First-principles data

crystal  symmetry  system  theory  remark  result  expt.
LuCoPO  No. 129  -  r2SCAN+rVV10  -  atomic volume 13.6 Å³ per atom  -
PdNiGe  No. 129  +1% uniaxial deformation along [001]  HSE06 hybrid DFT  -  calculated energy band gap 0.00 eV  -
Sn3Si5GeC3  Cm  +1.5% biaxial strain in the (001) plane  r2SCAN meta-GGA  -  cell parameter a 6.523 Å; lattice parameter b 11.30 Å; c-axis length 6.474 Å; theoretical density 4.472 g/cc; mean nearest-neighbor separation 2.115 Å; minimum first-shell coordination distance d_min of C 1.896 Å  -
MgSeO4  No. 82  -  DFT (PBEsol)  -  E_f -1.42 eV per atom  MgSeO4 (phase not stated): formation enthalpy = -968.51 kJ/mol, or -1.673 eV/atom (298 K)
CsRbKIrBr6  No. 216  -  PET-OMAD-S (machine-learned potential)  doubtful: the cell and its end members may not have kept one structure  Cs2KIrBr6–Rb2KIrBr6 mixing energy (Fm-3m endmembers as reference) 0.223 meV per atom  -
Mg3Hf2ZrPd6  No. 71  -  r2SCAN meta-GGA  -  theoretical density 9.393 g/cc; mean nearest-neighbor separation 2.798 Å; cell parameter a 4.580 Å; lattice parameter b 6.500 Å; c-axis length 13.77 Å; mean bond length between the Hf site and its 8 nearest neighbours 2.800 Å  -
LiYS2  No. 141  +0.8% (001) biaxial strain  DFT (PBEsol)  -  lowest zone-centre optic mode frequency (negative when imaginary) 104.9 cm⁻¹; average electronic part of the relative permittivity 6.290; isotropically averaged refractive index n(λ → ∞) 2.508; extraordinary minus ordinary refractive index -0.045  -
Hf3Pt2SSe9  P3m1  -  rVV10  -  modulus of rigidity (Hill average) 24.26 GPa; Young's modulus (Voigt–Reuss–Hill average) 60.29 GPa; elastic tensor component C11 124.2 GPa; elastic tensor component C12 31.60 GPa; elastic tensor component C13 16.14 GPa; elastic tensor component C33 37.65 GPa  -
GaAlBAs3  P3m1  -1.5% biaxial strain in the (0001) plane  DFT (PBEsol)  -  E_strain 4.978 meV per atom; direction-averaged in-plane stress σip (positive for tension) -2.745 GPa  -
Pb2HgZnTe4  No. 25  -  DFT (PBEsol)  -  calculated energy band gap 0.00 eV  -
scheelite-type SrWO4  -  +0.75% uniaxial deformation along [110]  r2SCAN meta-GGA  -  static dielectric constant ε0 8.7  unstrained SrWO4 (I41/a): static permittivity = 7.9 (ceramic, microwave frequency)
K2SnHfSe4  No. 10  strained +1.12% in shear between [100] and [010]  DFT (PBEsol)  -  lowest zone-centre optic mode frequency (negative when imaginary) 55.46 cm⁻¹  -
ZnSb2Se  No. 160  keeping the ZnSb2Te lattice  HSE06+D3(BJ)  -  calculated energy band gap 0.18 eV  -
LiYSe2  No. 156  -  PBEsol on HSE06 bands+SOC  -  isotropically averaged electron mobility μe at 300 K 13.27 cm²/(V s); μe in the basal plane at 300 K 19.06 cm²/(V s); c-axis electron mobility at 300 K 1.703 cm²/(V s); direction-averaged hole drift mobility at 300 K 36.22 cm²/(V s); basal-plane hole mobility at 300 K 47.21 cm²/(V s); hole mobility μh along [001] at 300 K 14.24 cm²/(V s)  -
HfNbSi2C4  No. 156  -2.25% (0001) biaxial strain  mBEEF  -  atomic volume 12.1 Å³ per atom  -
Sc3InN4  C2/m  -  HSE06 hybrid DFT  -  calculated Eg (direct) 2.416 eV  -